Simulation summary

Calculations on Cu3PSe4 (I-42m) with PET-OMAD-S (machine-learned potential) (remark: without LO-TO splitting) yield a highest optical phonon frequency at Γ of 352 1/cm.
With HSE, we obtain for Pt$_{4}$Cu$_{5}$Al$_{3}$ (P3m1) an electronic density of states near the Fermi level (within about 0.4 eV) of 0.264 states/eV per atom.